DFT results

Calculations on Ho(SO$_{4}$)(OH) (P2$_{1}$/c, monoclinic) with r2SCAN shifted to the HSE06 gap yield a RI at 589 nm (along b) of 1.71, a real part of the refractive index at 589 nm with the electric field 57° off the a axis of 1.72 and a n at 589 nm along the indicatrix axis 15° from the crystallographic c axis of 1.72.
Calculations on Ca3PuO6 (R-3) with r2SCAN shifted to the HSE06 gap yield an ordinary index n$_{o}$ at 589 nm (E ⊥ c) of 2.00 and a refractive index n$_{c}$ at 589 nm of 1.96.
With r2SCAN shifted to the HSE06 gap, we obtain for Li$_{3}$NpO$_{4}$ (I4/mmm, tetragonal) an ordinary index n$_{o}$ at 589 nm (E ⊥ c) of 1.94 and a refractive index n$_{c}$ at 589 nm of 2.07.
With r2SCAN+rVV10 shifted to the HSE06 gap, we obtain for C$_{10}$H$_{10}$AgF$_{6}$N$_{4}$PS (P2$_{1}$2$_{1}$2, orthorhombic) a refractive index n along [100] at λ = 589 nm of 1.73, a RI at 589 nm (along b) of 1.72 and a refractive index n$_{c}$ at 589 nm of 1.81.
With r2SCAN shifted to the HSE06 gap, we obtain for KNaCuP$_{2}$O$_{7}$ (P2$_{1}$/c, monoclinic) a RI at 589 nm (along b) of 1.55, an index of refraction at 589 nm for light polarized perpendicular to the ab-plane of 1.55 and a refractive index n along [100] at λ = 589 nm of 1.63.
With r2SCAN+rVV10 shifted to the HSE06 gap, we obtain for C$_{7}$H$_{17}$EuO$_{11}$ (P$\bar{1}$, triclinic) a n at 589 nm along the indicatrix axis 34° from the crystallographic c axis of 1.54, a real part of the refractive index at 589 nm with the electric field 28° off the a axis of 1.59 and a refractive index at 589 nm in a direction 35° from the b axis of 1.68.
Calculations on RaLaMgRuO$_{6}$ (I$\bar{4}$, tetragonal) with r2SCAN shifted to the HSE06 gap yield an ordinary index n$_{o}$ at 589 nm (E ⊥ c) of 2.48 and a refractive index n$_{c}$ at 589 nm of 2.46.
With r2SCAN+rVV10 shifted to the HSE06 gap, we obtain for C$_{35}$H$_{33}$NO$_{4}$S (P1, triclinic) a refractive index at 589 nm in a direction 25° from the b axis of 1.71, an index of refraction at 589 nm approximately perpendicular to the bc-plane of 1.77 and a n at 589 nm along the indicatrix axis 21° from the crystallographic c axis of 1.86.
Calculations on KCuTe (P$\bar{6}$m2, hexagonal) with r2SCAN+rVV10 shifted to the HSE06 gap yield an ordinary index n$_{o}$ at 589 nm (E ⊥ c) of 3.08 and a refractive index n$_{c}$ at 589 nm of 2.17.
With r2SCAN+rVV10 shifted to the HSE06 gap, we obtain for Tl2In2TeSe3 (Fmm2) a refractive index n along [100] at λ = 589 nm of 3.61, a RI at 589 nm (along b) of 3.66 and a refractive index n$_{c}$ at 589 nm of 3.73.
With r2SCAN shifted to the HSE06 gap with spin–orbit coupling, we obtain for Na$_{3}$H$_{2}$At (I4/mmm, tetragonal) an ordinary index n$_{o}$ at 589 nm (E ⊥ c) of 1.96 and a refractive index n$_{c}$ at 589 nm of 1.97.
With r2SCAN shifted to the HSE06 gap, we obtain for RbOsO4 (I41/a) an ordinary index n$_{o}$ at 589 nm (E ⊥ c) of 1.86 and a refractive index n$_{c}$ at 589 nm of 1.94.
Calculations on alpha-PbF$_{2}$ with r2SCAN shifted to the HSE06 gap with spin–orbit coupling yield a refractive index n along [100] at λ = 589 nm of 1.94, a RI at 589 nm (along b) of 1.94 and a refractive index n$_{c}$ at 589 nm of 1.92. Experiment gives it a refractive index of 1.847 (at 589 nm, 9-coordinate polymorph).
Calculations on BiScIn$_{2}$O$_{6}$ (R3, rhombohedral) with r2SCAN shifted to the HSE06 gap yield an ordinary index n$_{o}$ at 589 nm (E ⊥ c) of 2.29 and a refractive index n$_{c}$ at 589 nm of 2.23.
Calculations on NaHP$_{2}$O$_{6}$ (C2/c, monoclinic) with r2SCAN shifted to the HSE06 gap yield a RI at 589 nm (along b) of 1.47, an index of refraction at 589 nm for light polarized perpendicular to the ab-plane of 1.47 and a refractive index n along [100] at λ = 589 nm of 1.53.
Calculations on C8H6Mn2O6S3 (P21/m) with r2SCAN+rVV10 shifted to the HSE06 gap yield a n at 589 nm along the indicatrix axis 33° from the crystallographic c axis of 1.90, a RI at 589 nm (along b) of 1.94 and a real part of the refractive index at 589 nm with the electric field 57° off the a axis of 1.95.